Simulation summary

LDA gives a (010)-oriented CdGe₂O₅ surface (P1̄, triclinic) (9.9 Å thick layer) an E_vac − E_CBM of 5.49 eV.
LDA gives a (112̄0)-oriented KZnP surface (P6₃/mmc, hexagonal) (6.1 Å thick layer) an E_vac − E_CBM of 3.21 eV.
HSE06 gives the (110) surface of LiCl (P42/mnm) (11.6 Å film) an E_vac − E_CBM of 1.76 eV.
r²SCAN+D4 predicts that the (010) surface of CsLiCdO2 (P-1) (11.2 Å film) has an E_vac − E_CBM of 1.99 eV.
r²SCAN predicts that a (010)-oriented Rb₂In₂As₂O surface (C2/m, monoclinic) (8.6 Å thick layer) has an E_vac − E_CBM of 3.04 eV.
r²SCAN predicts that the (11-20) surface of Mg2Pb3S4Se (R-3m) (8.0 Å film) (remark: doubtful: the cells may differ in a second way, such as a distortion that only some of them made, so their differences needn't come from the stated change) has an E_vac − E_CBM of 3.20 eV.
LDA predicts that a (112̄0)-oriented ordered In₀.₅Ga₁.₅NAs surface (R3m, rhombohedral) (9.1 Å thick layer) has an E_vac − E_CBM of 4.57 eV.
PBEsol predicts that an As-for-S substitution (AsS) (site 2 of 2) in a sheet of Mo₃S₂Se₄ (doped with 16.7% arsenic) (remark: doubtful) has an E_vac − E_CBM of 5.23 eV.
r²SCAN predicts that the (100) surface of KGeNO (Pca21) (14.4 Å film) has an E_vac − E_CBM of 2.13 eV.
HISS predicts that the (11-20) surface of RbBiF6 (R-3) (7.8 Å film) has an E_vac − E_CBM of 5.92 eV.
HSE06 gives a (001)-oriented ordered In₀.₅Al₀.₅Se surface (C2/c, monoclinic) (17.2 Å thick layer) an E_vac − E_CBM of 3.85 eV.
PBEsol gives a (112̄0)-oriented LiLuSTe surface (P3m1, trigonal) (6.1 Å thick layer) an E_vac − E_CBM of 3.33 eV.
HSE06 gives a (112̄0)-oriented ordered Li₃As₀.₅Sb₀.₅ surface (P6̄m2, hexagonal) (9.0 Å thick layer) an E_vac − E_CBM of 2.95 eV.
r²SCAN gives a (010)-oriented BaAgSbSe₃ surface (P2₁/m, monoclinic) (12.7 Å thick layer) an E_vac − E_CBM of 3.33 eV.
r²SCAN+rVV10 predicts that a (001)-oriented CsVSe₂ surface (C2/c, monoclinic) (8.0 Å thick layer) has an E_vac − E_CBM of 3.80 eV.
HSE06 predicts that the (100) surface of Sr2MnTeO6 (I4/m) (5.6 Å film) (remark: not the ground state) has an E_vac − E_CBM of 3.82 eV.
HSE06 predicts that a (110) film of MgF2 (about 10 Å thick, with Br for the outermost F) has an E_vac − E_CBM of 3.27 eV.
PBEsol+D3(BJ) predicts that the (001) surface of LiBeN (P21/c) (4.7 Å film) has an E_vac − E_CBM of 3.85 eV.
HSE12s predicts that a (100)-oriented BeHgS₂ surface (Pna2₁, orthorhombic) (12.8 Å thick layer) has an E_vac − E_CBM of 3.89 eV.
TPSS predicts that a (110)-oriented Mg₃BN₃ surface (P4/mmm, tetragonal) (4.4 Å thick layer) has an E_vac − E_CBM of 2.97 eV.
HISS+SOC gives the (110) surface of chalcopyrite GaAlAs2 (I-42d) (18.0 Å film) an E_vac − E_CBM of 4.00 eV.
PBEsol gives a (010)-oriented ordered In₀.₂Al₀.₈As₀.₆Sb₀.₄ surface (Cm, monoclinic) (6.3 Å thick layer) an E_vac − E_CBM of 4.98 eV.
PBEsol gives a (101)-oriented SrZn₂P₂ surface (I4/mmm, tetragonal) (11.2 Å thick layer) an E_vac − E_CBM of 3.96 eV.
HSE06 gives a (100)-oriented Rb₂AgBiCl₆ surface (I4/m, tetragonal) (11.0 Å thick layer) an E_vac − E_CBM of 3.51 eV.
HSE06 predicts that a (001)-oriented BiTeS surface (C2/m, monoclinic) (16.9 Å thick layer) has an E_vac − E_CBM of 3.97 eV.
r²SCAN predicts that a (112̄0)-oriented PbSnTe₂ surface (R3̄m, rhombohedral) (9.0 Å thick layer) has an E_vac − E_CBM of 3.80 eV.
r²SCAN+rVV10 gives a freestanding sheet of ordered MoSSe₀.₅Te₀.₅ (remark: doubtful) an E_vac − E_CBM of 3.73 eV.
r²SCAN+D3(BJ)-ATM gives a (010)-oriented RbHgF₂Br surface (P2₁/m, monoclinic) (9.7 Å thick layer) an E_vac − E_CBM of 3.50 eV.
HSE06 predicts that a (010)-oriented ordered CdSe₀.₆Te₀.₄ surface (R3m, rhombohedral) (4.4 Å thick layer) has an E_vac − E_CBM of 3.38 eV.
HSE06 gives a (100)-oriented Ag₂TeI₄ surface (I4/m, tetragonal) (8.0 Å thick layer) an E_vac − E_CBM of 4.47 eV.
PBEsol+D3(BJ) predicts that a (110)-oriented B₂NP surface (Pmc2₁, orthorhombic) (10.0 Å thick layer) has an E_vac − E_CBM of 4.24 eV.
r²SCAN predicts that a freestanding sheet of alpha-ZrI₂ (2L) has an E_vac − E_CBM of 3.75 eV.